First-principles data

Compound & Symmetry & Functional & Result \\
\hline
C$_{12}$H$_{10}$Br$_{2}$CdN$_{4}$S$_{4}$ & P2$_{1}$2$_{1}$2 & r²SCAN+rVV10 & effective electron mass in the c direction 2.8 m_0; effective electron mass in the b direction 4.4 m_0; effective electron mass in the a direction 7.9 m_0 \\
In$_{5}$FeSc & P4/mmm & r2SCAN & Sc-site V$_{zz}$ -0.55 ×10²¹ V/m²; η$_{Q}$(Sc) 0.00; magnitude of the Sc quadrupole coupling constant 2.90 MHz; Sc NQR frequency ν$_{NQR}$ (highest line) 0.622 MHz; Fe-site V$_{zz}$ 1.52 ×10²¹ V/m²; η$_{Q}$(Fe) 0.00 \\
C$_{7}$H$_{3}$N$_{2}$NaO$_{6}$ & P3$_{1}$21 & r²SCAN+rVV10 & convex hull distance ΔE$_{hull}$ 509 meV per atom; atomization energy per atom 5.09 eV/atom; mass density 1.90 g/cm³ \\
NiIrSi & F-43m & r2SCAN & total DOS at the Fermi energy calculated with SOC 0.40 per eV per atom; SOC-corrected cohesive energy 5.77 eV/atom \\
kappa-phase FeW$_{4}$Hf$_{9}$ & - & r2SCAN & Hf 5d PDOS per atom integrated over occupied states 3.0; mean energy of the filled hafnium 5d states measured from the Fermi level -1.66 eV; W 5d PDOS per atom integrated over occupied states 5.0; mean energy of the filled tungsten 5d states measured from the Fermi level -2.10 eV; Fe 3d PDOS per atom integrated over occupied states 6.9; mean energy of the filled iron 3d states measured from the Fermi level -1.86 eV \\
Sn$_{4}$Pd$_{6}$Sr & P$\bar{6}$m2 & r2SCAN & intraband plasma frequency 3.62 eV; rms band velocity at the Fermi level 5.24 ×10⁵ m/s; ρ$_{0λ}$ product 21.0 ×10⁻¹⁶ Ω m²; minimum plasma energy ħω_p 3.15 eV; largest principal plasma frequency 4.43 eV; ρ × λ (best axis) 15.2 ×10⁻¹⁶ Ω m² \\
Fe3CrSb2(PO4)6 & R3 & r²SCAN+U & Cr-site V$_{zz}$ 0.134 ×10²¹ V/m²; η$_{Q}$(Cr) 0.00; magnitude of the Cr quadrupole coupling constant 0.488 MHz; Cr NQR frequency ν$_{NQR}$ (highest line) 0.244 MHz \\
Mn$_{9}$W$_{2}$Zr & R$\bar{3}$m & r2SCAN & volume 13.9 Å³ per atom \\
Zn$_{2}$Ag$_{5}$F$_{12}$ & C2/m & r2SCAN & mean net atomic charge of Ag from Bader analysis 1.09 e; mean net atomic charge of Zn from Bader analysis 1.51 e; mean net atomic charge of F from Bader analysis -0.71 e \\
Ga$_{3}$Zn$_{3}$Hf$_{2}$ & Pmmm & r2SCAN & reflectivity at 450 nm 57 %; reflectivity at 550 nm 56 %; reflectivity at 633 nm 51 %; reflectivity at 650 nm 50 % \\
Au$_{4}$PtY$_{5}$ & P4/mmm & r2SCAN & imaginary part of the dielectric constant due to interband transitions at 0.5 eV 65; imaginary part of the dielectric constant due to interband transitions at 0.75 eV 39; imaginary part of the dielectric constant due to interband transitions at 1 eV 19; imaginary part of the dielectric constant due to interband transitions at 1.25 eV 12; imaginary part of the dielectric constant due to interband transitions at 1.5 eV 6.2; imaginary part of the dielectric constant due to interband transitions at 2 eV 5.1 \\
Sc$_{2}$RaF$_{8}$ & C2 & r²SCAN shifted to the HSE06 gap & absorption threshold for vertical transitions at α = 1 μm⁻¹ 9.00 eV; calculated E$_{onset}$ − E$_{g}$ 0.10 eV; absorption threshold for vertical transitions at α = 10 μm⁻¹ 9.28 eV; direct absorption coefficient at 589 nm 0.00 per μm; theoretical maximum power conversion efficiency of a 0.5 μm thick solar cell from direct absorption 0.0 % \\